Calculated properties

Formula & Case & Theory & Remark & C_Q(¹¹⁵In) [MHz] \\
\hline
a-InGaZnO4 obtained at a quenching rate of 3 K ps⁻¹ & In atom (bonded to 6 O; 3.48 Å from the defect) at an O vacancy holding one H (charge -1; as H on metal; the missing O was bonded to 2 In and 1 Zn; nearest metals In at 1.8 Å, In at 1.8 Å, Zn at 2.0 Å, Ga at 3.0 Å and Ga at 3.4 Å) & LAK on r2SCAN geometries & such values missed their lab check, which had only other elements; a learned potential made the glass; metals trap two of the electrons, and in HSE06 such forms are almost never as stable as charge +1 & -140 \\